crystal	space group	system	method	remark	result
pristine Al(111)	-	W atom (in Cl3W; bonded to 3 Cl, and to 6 Al of the surface) of the adsorbed product of the step WCl4* → WCl3* + Cl* (earlier: WCl5 dissociates at its bond to Cl), adsorption density 0.91 nm⁻²	r2SCAN on r2SCAN+rVV10 geometries	the product may have lower forms	initial-state Bader charge of W (no core hole) -2.50 e; Q_Bader of W (final state, incl. core-hole charge) -2.73 e; adsorbate's uptake of Bader electrons in response to core ionisation (overstates the charge transfer) 1.16
pristine W(110)	-	surface W atom (bonded to 10 W, and to Si of the adsorbate; level with the adsorbate-free surface's top heavy atom) beside reacted SiH2 (split into Si (on W) and 2 × H (on W)), adsorption density 0.88 nm⁻²	r2SCAN on r2SCAN+rVV10 geometries	other products may be lower	initial-state Bader charge of W (no core hole) -0.09 e; Q_Bader of W (final state, incl. core-hole charge) -0.75 e
Mo3Si	Pm-3n	W on Mo's site	r²SCAN	-	net Bader charge of tungsten 0.09 e; W site moment, m(W) 0 Bohr magnetons; Ω_rel 0.4 Å3; shortest tungsten-molybdenum distance 2.46 Å; shortest tungsten-silicon distance 2.73 Å